Simulation summary

Q: What does r2SCAN+rVV10 give for the reaction C4H10O3P* + H* → C4H10 + HO3P* at a full inhibitor layer of butylphosphonic acid (bound by BuPO3H2 + OH* → PC4H10O3* + H2O; 3.3 per nm²) on amorphous HfO2 film surface with an areal OH density of 6.7/nm² (1.19 nm² cell) (remark: this method missed its lab check on layers' densities and losses; one patch of a glass that a learned potential made; other bonds change too)?
A: The activation energy is 3.62 eV, the reaction energy to the adsorbed products is 2.53 eV, the reaction energy to the separated products is 3.07 eV and the gaseous product desorption energy is 0.54 eV.

Task: estimate the rev-vdW-DF2//r2SCAN+rVV10 result for the etch step (*O)(*Si)(*SiF)SiF + HF(g) → (*O)(*SiF)SiF2 + *SiH (HF breaking the Si-Si back bond; O inserted in one of its back bonds) on dimerized Si(100)-(2×1) with one terminal Si-F bond per dimer atom (1.18 nm² cell) (remark: r2SCAN+rVV10 missed its lab check on barriers).
Answer: barrier height ΔE‡ above the adsorbed pre-reaction complex 1.47 eV, TS energy relative to isolated reactants 1.09 eV and reverse activation energy 2.37 eV

Task: estimate the ωB97M-V//r2SCAN+rVV10 result for the reaction O-H* + AlEt3 → O-AlEt2* + C2H6 (first ligand exchange) on OH-covered a-Ta2O5 with 4.7 OH nm⁻² (1.27 nm² cell) (remark: r2SCAN+rVV10 missed its lab check on barriers; one patch of a glass that a learned potential made).
Answer: ΔE‡ (from the adsorbed state) 0.48 eV, E_TS relative to separated reactants -1.56 eV and reverse activation energy from the adsorbed products 1.19 eV

Q: What does RPBE//r2SCAN+rVV10 give for the reaction Si(nBu)(OH)3 → Si(nBu)(OH)2* + OH* (Si(nBu)(OH)3 = butyltrihydroxysilane) on bare Mo(110) (1.12 nm² cell) (remark: r2SCAN+rVV10 missed its lab check on barriers)?
A: The barrier height measured from the adsorbed state is 0.14 eV and the E_TS relative to the separated reactants is 0.20 eV.

Q: What does ωB97M-V//r2SCAN+rVV10 give for the reaction O-H* + HfI4 → O-HfI3* + HI on amorphous SiO2 film surface with an areal OH density of 4.1/nm² (1.45 nm² cell) (remark: r2SCAN+rVV10 missed its lab check on barriers; one patch of a glass that a learned potential made; the adsorbed and transition states count from slightly different forms of the surface; the slab has a lower form)?
A: The barrier height measured from the adsorbed state is 0.70 eV.

Task: estimate the ωB97M-V//r2SCAN+rVV10 result for the ligand transfer F* + SiCl2(CH3)2 → Cl* + SiFCl(CH3)2, which hands Cl to a top Mg atom (originally bonded to 5 F) on MgF2(110) (1.58 nm² cell) (remark: r2SCAN+rVV10 missed its lab check on barriers).
Answer: barrier height measured from the adsorbed state 0.89 eV, transition state energy with respect to the separated reactants -0.15 eV and reverse activation energy from the adsorbed products 0.82 eV

Task: estimate the rev-vdW-DF2//r2SCAN+rVV10 result for the reaction C6H9* + H2O → hexyne + OH* at a full inhibitor layer of 3-hexyne (bound by hexyne → C6H9* + ½ H2; 2.7 per nm²) on bare Cu(111) (1.48 nm² cell) (remark: r2SCAN+rVV10 missed its lab check on layers' densities and losses; a higher saddle may lie on the way).
Answer: barrier height measured from the adsorbed state 0.62 eV and E_TS relative to the separated reactants 0.33 eV

Q: What does optB88-vdW//r2SCAN+rVV10 give for the reaction [C4H9O3P]H* + Mo(NtBu)2(NMe2)2 → [C4H9O3P]Mo(NtBu)2(NMe2)* + HNMe2 (Mo(NtBu)2(NMe2)2 = bis(tert-butylimido)bis(dimethylamido)molybdenum) at a full inhibitor layer of butylphosphonic acid (bound by BuPO3H2 + OH* → PC4H10O3* + H2O; 5.4 per nm²) on amorphous Al2O3 film surface with an areal OH density of 7.2/nm² (1.11 nm² cell) (remark: not checked against measurements; crowded by its periodic images; one patch of a glass that a learned potential made; the reference layer relaxed to a lower form; the slab has a lower form)?
A: The barrier height measured from the adsorbed state is 1.14 eV.

Task: estimate the ωB97M-V//r2SCAN+rVV10 result for the reaction SiH2Cl2 → SiH2Cl* + Cl* (opening one of the surface's Si-Ge bonds) on Cl-terminated Si0.5Ge0.5(100)-(2×1) (one Cl per dimer atom) (1.22 nm² cell) (remark: r2SCAN+rVV10 missed its lab check on barriers; a lower path may exist; one random arrangement of the alloy).
Answer: barrier height measured from the adsorbed state 2.37 eV and E_TS relative to the separated reactants 2.09 eV

Q: What does optB88-vdW//r2SCAN+rVV10 give for the reaction aniline → NHPh* + H* (by N-H scission, opening one of the surface's Si-N bonds) on NH2/NH-terminated amorphous Si3N4 (4.3 NH2/nm², 4.3 NH/nm²) (1.16 nm² cell) (remark: r2SCAN+rVV10 missed its lab check on barriers; its edge-sharing tetrahedra may be unusually reactive; one patch of a glass that a learned potential made; the adsorbed and transition states count from slightly different forms of the surface; the slab has a lower form)?
A: The barrier height measured from the adsorbed state is 1.59 eV.

Task: estimate the HSE06-D3(BJ)//r2SCAN+rVV10 result for the etch step CCl4(g) → CCl3 (on 1 Ga and 1 O) + Cl (on 2 Zn) (CCl4 breaking its C-Cl bond) on bare amorphous InGaZnO4 (1.16 nm² cell) (remark: not checked against measurements; one patch of a glass that a learned potential made; the saddle may be that of another motion).
Answer: barrier height measured from the adsorbed state 0.62 eV, transition state energy with respect to the separated reactants -0.35 eV, reverse activation energy 2.73 eV and max_(i<j) (E_j − E_i) along the reaction path 0.62 eV

Task: estimate the r2SCAN+rVV10 result for the reaction SiH2Cl2(g) + Cl* → H* + SiHCl3(g) (exchange with a surface group; the two bonds swap partners) at a surface Ge atom on Ge(110) surface covered with adsorbed chlorine (1.36 nm² cell) (remark: not checked against measurements; includes the strain of a crowded layer).
Answer: ΔE‡ (from the adsorbed state) 2.06 eV, E_TS relative to separated reactants 1.73 eV, reverse activation energy from the adsorbed products 2.76 eV and max(E_j − E_i) over all states i and later states j of the reaction path, including the desorbed state 2.06 eV

Q: What does rev-vdW-DF2 on r2SCAN+rVV10 geometries give for the reaction Si-CH3 + HBr → Si-Br + CH4 of one molecule with one Si-CH3 bond in a-SiCN:H (39 at.% H, Si36N22C28H54) (at the bond with the lowest transition state found) (remark: barely checked against measurements; the glass is a bond-switching model; probably about 0.2 eV too low, to judge by coupled cluster on molecules; a higher saddle may lie on the way)?
A: The ΔE‡ relative to the molecule's lowest minimum beside the bond is 0.68 eV.

Q: What does HSE06-D3(BJ)//r2SCAN+rVV10 with a ωB97M-V cluster correction give for the reaction Si2H6(g) → SiH3* + SiH3* (dissociative adsorption; SiH3 goes to the Sb atom and SiH3 to the Si atom) at the two atoms of one dimer (bare Si and bare Sb) on otherwise H-covered Si(001)-2×1 (2.36 nm² cell) (remark: r2SCAN+rVV10 missed its lab check on barriers; other bonds change too; the surface rearranged as it relaxed)?
A: The activation energy relative to the initial point of the path is 0.93 eV, the E_TS relative to separated reactants is 0.59 eV, the reverse activation energy is 0.96 eV and the ΔE‡_overall, largest rise from any state to a subsequent one is 0.93 eV.

Q: What does optB88-vdW//r2SCAN+rVV10 give for the reaction [C2H5O]* + Ru(PhEt)(Et-chd) → [C2H5O]Ru(PhEt)* + Et-chd (Ru(PhEt)(Et-chd) = (1-ethyl-1,4-cyclohexadiene)(ethylbenzene)ruthenium) at a full inhibitor layer of ethanol (bound by EtOH → C2H5O* + ½ H2; 6.7 per nm²), less one molecule per cell, on bare TiN(100) slab (1.78 nm² cell) (remark: not checked against measurements; from a constrained structure, not a true saddle; its electronic state is in doubt)?
A: The barrier height measured from the adsorbed state is 4.12 eV.

Task: estimate the HSE06-D3(BJ)//r2SCAN+rVV10 with a CCSD(T) cluster correction result for the reaction H* + H* → H2(g) (recombinative desorption) at the two atoms of one dimer (Si-H and Sn-H) on H-covered Si(001)-2×1 (2.36 nm² cell) (remark: r2SCAN+rVV10 missed its lab check on barriers; a higher saddle may lie on the way; the surface rearranged as it relaxed).
Answer: activation barrier 2.05 eV and reverse activation energy from the adsorbed products 0.63 eV